Simulation summary

[r²SCAN+rVV10] Si dangling bond bonded to two C atoms and one N atom near the interface between nitrided SiO2 and 4H-SiC(11-20), 0.6 Å into the 4H-SiC from interface 2, total charge 0, reaction: Si-H + H2O → Si-OH + H2 (remark: one path at one site in one model; an end point may not be fully relaxed; not checked against measurements): forward barrier height = 0.50 eV, reverse reaction barrier = 2.50 eV, ΔE = E_final − E_initial = -2.01 eV
[HSE] regular Si-Si bond near the SiO2/Si(001) interface, 0.2 Å into the amorphous SiO2 from interface 2, total charge 0, reaction: Si-Si + H2O → Si-OH + H-Si (remark: one path at one site in one model; the bonds that change differ from those named; an end point may not be fully relaxed; not checked against measurements): forward barrier height = 2.37 eV, reverse reaction barrier = 1.94 eV, ΔE = E_final − E_initial = 0.44 eV
[HSE] ordinary Si-O bond in the near-interface region of a-SiO2 on a-InGaZnO4, model 2, 0.8 Å into the amorphous SiO2 from interface 2, total charge 0, reaction: Si-O + H2 → Si-H + H-O (remark: one path at one site in one model; an end point may not be fully relaxed; more than one step, with one saddle converged; the path dips below its start; not checked against measurements): forward barrier height = 1.53 eV
[HSE] unsaturated bond on a Si atom bonded to three O atoms, close to the interface of SiO2 on Si0.75Ge0.25(001) strained to match Si, 3.6 Å into the amorphous SiO2 from interface 2, total charge 0, reaction: Si-H + HCl → Si-Cl + H2 (remark: one path at one site in one model; not checked against measurements): forward barrier height = 1.66 eV, reverse reaction barrier = 2.06 eV, ΔE = E_final − E_initial = -0.39 eV